Computed values

According to r²SCAN, Pd5Ag2Sb in I4/mmm has a density of 11.19 g/cm³, an energy above competing phases of 4 meV/atom, a cohesive energy of 3.84 eV/atom and a states at Fermi level of 0.43 per eV per atom. According to r²SCAN, Sc2Hf3Ge4 in Pnma has a formation energy of -0.8 eV per atom. At the r²SCANh level, Sn6SiO8 in F-43m shows a magnetic moment of 0.0 μB per atom. According to HSE06, Rb5CuI4 in I4/mmm has a calculated band gap of 2.4 eV. At the r²SCAN level, the (112) Au2Pt2Mg7 surface in Imm2, orthorhombic shows a surface energy of 1.1 J/m². At the r²SCAN level, Sn2MnLi4Se7 in Cc, monoclinic shows a density of 4.04 g/cm³, an energy above competing phases of -8 meV/atom and a cohesive energy of 3.38 eV/atom. Experiment gives Sn2MnLi4Se7 (Cc) a density of 4.132 g/cm³ (monoclinic, 100 K, X-ray density). At the r²SCAN level, the (101) In6Cu6Ca surface in Immm, orthorhombic shows a surface energy of 0.9 J/m². According to an optimally tuned hybrid (PBE-based), Al2MgSiN4 in I-42m, tetragonal has a calculated excess of the least direct gap over the band gap, by the optimally tuned hybrid of 0.20 eV, a tuned share of exact exchange at short range of 28.2 % and a spread of the Wannier function that it's tuned on of 1.31 Å².